We ran DFT-PBEsol on Al₃P₂As (P3m1, #156) ((10-10) in-plane biaxial strain of +2.25%) and found that its computed E_g (direct) is 2.041 eV. When LaPt₅ (P6/mmm, #191) is calculated with PW91, the density of states N(E) averaged over approximately E_F ± 0.2 eV is 0.712 states/eV per atom. When ordered Mg₀.₂₅Zn₀.₇₅O (Amm2, #38) is calculated with DFT-PBE (remark: doubtful), the static dielectric constant ε_0 is 8.6. We ran GW (G0W0@PBEsol) on cubic aluminium phosphide and found that its computed band gap E_g is 2.33 eV. In the lab, it shows a band gap of 2.45 eV (300 K, indirect). We ran DFT-PBEsol on W3Mo2 (C2/m) and found that its V/N is 15.6 Å³/atom. When ordered W₀.₅Mo₀.₅Te₂ (P2₁/m, #11) (under uniaxial strain of -1.2% in the [010] direction) is calculated with r2SCAN+D3(BJ), the cell length a is 6.311 Å, the lattice parameter b is 3.457 Å, the unit cell dimension c is 14.25 Å, the ρ is 8.454 g/cm3, the average nearest-neighbor distance is 2.734 Å and the d_min(Mo–first shell) is 2.691 Å. We ran MACE-MPA-0 (machine-learned potential) on MnFePdNi₅ (Amm2, #38) (under uniaxial strain of -2.4% in the [010] direction) and found that its V/N is 11.9 Å³/atom. When ordered Mg₀.₅Zn₀.₅O (P3m1, #156) is calculated with DFT-PBE, the formation energy is -2.02 eV/atom.